{"formula": "LaMnSbO6", "sg": "P312", "case": "(10-10) in-plane biaxial strain of -3%", "xc": "HSE06", "remark": "without LO-TO splitting", "highest-frequency Γ mode without LO–TO splitting [cm^-1]": 732}
{"formula": "Ba2SrCaCd", "sg": "P4/mmm", "xc": "PET-OMat-S (machine-learned potential)", "E_form [eV atom⁻¹]": 0.0}
{"formula": "La5LuIn2N2", "sg": "I4/mmm", "xc": "SevenNet-0 (machine-learned potential)", "minimum optical phonon frequency ω_min at the Γ point (imaginary modes negative) [cm^-1]": -25.27}
{"formula": "TiPt2Se6", "sg": "P-3m1", "case": "under an applied pressure of 6 GPa", "xc": "HISS", "electronic density of states near the Fermi level (within about 0.2 eV) [states/eV per atom]": 0.125}
{"formula": "MgIr3", "sg": "Imm2", "case": "(001) in-plane biaxial strain of -0.75%", "xc": "HSEsol", "electronic density of states near the Fermi level (within about 0.2 eV) [states/eV per atom]": 0.334, "mean carrier speed at the Fermi energy [10⁵ m/s]": 7.469, "strain-induced change in total energy [meV atom⁻¹]": 2.892, "mean biaxial stress (tension positive) [GPa]": -4.496}
{"formula": "CdSnZn2Te4", "sg": "C2/m", "case": "(010) in-plane biaxial strain of +3%", "xc": "HISS", "calculated band gap Eg [eV]": 0.0}
{"formula": "InGa2Se2", "sg": "R3m", "xc": "LDA", "remark": "without LO-TO splitting", "highest-frequency Γ mode without LO–TO splitting [cm^-1]": 168}
{"formula": "Ta2Mo5", "sg": "I4/mmm", "xc": "r2SCAN-L", "mean atomic volume [Å³ per atom]": 16}
{"formula": "Ba2IrCu", "sg": "R3m", "case": "(0001) in-plane biaxial strain of +1.5%", "xc": "r²SCAN", "calculated band gap Eg [eV]": 0.0}
{"formula": "HfMoGe", "sg": "Pnma", "case": "+1.5% uniaxial strain along [010]", "xc": "r²SCAN", "electronic density of states near the Fermi level (within about 0.4 eV) [states/eV per atom]": 0.412, "strain-induced change in total energy [meV atom⁻¹]": 1.669, "axial stress under uniaxial loading (tensile positive) [GPa]": 2.126}
{"formula": "InGa3N4", "sg": "Pmm2", "xc": "BEEF-vdW", "minimum optical phonon frequency ω_min at the Γ point (imaginary modes negative) [cm^-1]": 111.2}
{"formula": "Cs2Na3H5", "sg": "C2/m", "xc": "PBEsol", "mean atomic volume [Å³ per atom]": 20}
{"formula": "BaAg2GeSSe3", "sg": "P1", "case": "-1% uniaxial strain along [100]", "xc": "r²SCAN", "mean atomic volume [Å³ per atom]": 26}
{"formula": "In2Te", "sg": "Cmcm", "case": "+2% biaxial strain in the (100) plane, other dimensions held", "xc": "vdW-DF-cx", "electronic density of states near the Fermi level (within about 0.2 eV) [states/eV per atom]": 0.414, "strain-induced change in total energy [meV atom⁻¹]": 4.980, "mean biaxial stress (tension positive) [GPa]": 1.189}
{"formula": "Mg2SeTe", "sg": "P4/mmm", "xc": "N12", "minimum optical phonon frequency ω_min at the Γ point (imaginary modes negative) [cm^-1]": 40.81}
{"formula": "Sc2Zr3Zn2", "sg": "R3m", "xc": "HISS", "remark": "doubtful: the average over energy may be far from the value at the Fermi level itself, and can even change the other way", "electronic density of states near the Fermi level (within about 0.2 eV) [states/eV per atom]": 0.305}